WMn4 (I4/m)
functional: GGA-PBEsol
density of states within about 0.2 eV of the Fermi level: 1.276 states/eV per atom
spin polarisation near the Fermi level: 42.71 %
largest spin moment on one atom: 1.097 μB

CdTiPt₆ (P4/mmm, no. 123)
functional: r²SCAN
density of states within about 0.2 eV of the Fermi level: 0.680 states/eV per atom

Pb₂CdNSb (P4/mmm, no. 123)
functional: SCAN
density of states within about 0.2 eV of the Fermi level: 0.250 states/eV per atom

Sc₂PSe (Pmmn, no. 59), (001) in-plane biaxial strain of -0.75%
functional: HSE12
density of states within about 0.2 eV of the Fermi level: 0.224 states/eV per atom
energy relative to the unstrained cell: 1.452 meV/atom
mean in-plane stress, positive in tension: -1.649 GPa